Calculated properties

We ran r2SCAN with HSE06 band edges + a polaron self-interaction correction on Zn on Ga's site in β-Ga2O3 in C2/m (on the 4i site with 4 O neighbours at a mean 1.85 Å, in the growth that favours it most, with chemical potentials relative to the elements of -2.56 eV for Zn and -3.57 eV for Ga) (remark: not checked against measurements) and found that its formation energy (charge 0, Fermi level at VBM) is 2.09 eV.

When the gas-phase ligand exchange Ti(N(CH3)2)3Cp + BH3 → TiH(N(CH3)2)2Cp + BH2N(CH3)2 is calculated with transition-state theory with Eckart tunneling on PBE0-D3(BJ)//ωB97X-D3(BJ) (remark: not checked against measurements; in ωB97M-V at 300 °C it's limited by collisions, so only an upper bound; overstated, as the saddle lies below the reactants), the decadic logarithm of the reaction rate constant in cm³ per molecule per second at 100 °C in the high-pressure limit is -9.2, the decadic logarithm of the reaction rate constant in cm³ per molecule per second at 200 °C in the high-pressure limit is -9.2, the decadic logarithm of the reaction rate constant in cm³ per molecule per second at 300 °C in the high-pressure limit is -9.1 and the decadic logarithm of the reaction rate constant in cm³ per molecule per second at 400 °C in the high-pressure limit is -9.1.